{"compound": "As2PoTe2", "space_group": "Pnma", "method": "r²SCAN+rVV10", "mass that the first step takes up as O2 [%]": 7.8}
{"compound": "Te2S7", "space_group": "C2", "method": "r²SCAN+rVV10", "mass that the first step takes up as O2 [%]": 23.4}
{"compound": "Ho2NiPt7", "space_group": "I4/mmm", "method": "r2SCAN meta-GGA", "mass that the first step takes up as O2 [%]": 0.5}
{"compound": "thallium tetrathiophosphate (Tl3PS4)", "space_group": "I-43m", "method": "r2SCAN meta-GGA", "mass that the first step takes up as O2 [%]": 6.2}
{"compound": "LiCuGa2Se4", "space_group": "Pc", "method": "r²SCAN+rVV10", "mass that the first step takes up as O2 [%]": 6.1}
{"compound": "RbInS2", "space_group": "I4/mcm", "method": "r²SCAN+rVV10", "mass that the first step takes up as O2 [%]": 8.1}
{"compound": "ZnCo2S4", "space_group": "C2/m", "method": "r2SCAN meta-GGA", "mass that the first step takes up as O2 [%]": 20.5}
{"compound": "tellurium disulfide (TeS2)", "space_group": "C2", "method": "r²SCAN+rVV10", "mass that the first step takes up as O2 [%]": 29.2}